OsAs6O12 [#148] by rev-vdW-DF2 -> magnetic moment 0.10 μB/atom
intermetallic Ag3Cu5 [#8] by HSE06 -> formation energy 0.09 eV/atom
La2YScO6 [P-6m2] by MS2 -> calculated band gap 1.86 eV
intermetallic NbNi2Al3 [#123] by r2SCAN -> density of states within about 0.2 eV of the Fermi level 0.391 states/eV per atom, shear modulus (Hill average) 86.23 GPa, Young's modulus (Hill average) 221.2 GPa, elastic constant C11 266.6 GPa, elastic constant C12 108.6 GPa, elastic constant C13 138.9 GPa
intermetallic Fe4Pt3Ni [#139] by SevenNet-l3i5 (machine-learned potential) -> shear modulus (Hill average) 38.07 GPa, Young's modulus (Hill average) 106.8 GPa, elastic constant C11 209.6 GPa, elastic constant C12 168.6 GPa, elastic constant C13 157.6 GPa, elastic constant C33 278.7 GPa
beta-nickel oxalate by MS-PBEl -> calculated smallest direct gap 2.307 eV
hexagonal SrNiO3 [P63/mmc], +2.4% biaxial strain in the (11-20) plane by HSE06 -> calculated band gap 3.07 eV
WIrO4 (tungsten iridium oxide) [#65], biaxially strained by +1% in the (100) plane, cell otherwise fixed by LAK -> density of states within about 0.2 eV of the Fermi level 0.234 states/eV per atom
intermetallic Na2AgPd3Al4 [#115] by revTPSS (remark: doubtful: it includes the strain energy of another functional's geometry) -> formation energy -0.26 eV/atom
Ba2Au2Zn [C2/m], -1.6% biaxial strain in the (001) plane by HSE03 -> calculated band gap 0.00 eV
In5C3N [#186] by r2SCAN -> elastic constant C44 53.02 GPa, Poisson's ratio (Hill average) 0.289, longitudinal speed of sound in a polycrystal 5.199 km/s, transverse speed of sound in a polycrystal 2.831 km/s, elastic Debye temperature 367.4 K
intermetallic TiNi5 [#65] by PBEsol -> formation energy -0.32 eV/atom